Computed values

Bi₆IrO₁₂ (R3̄) by r²SCAN → volume per atom 15.2 Å3/atom
PdGe₆₄ (R3̄m) by revTPSS → ΔHf 0.01 eV atom⁻¹
Sc₁₁Os₄(100) slab (Fm3̄m) by r²SCAN → surface energy per unit area 1.63 J/m²
GaAlN2 (P3m1) by derived from HSE06, and from the study of doping limits (r²SCAN, against HSE06's band edges) → energy difference between the n-type and p-type doping limits 4.41 eV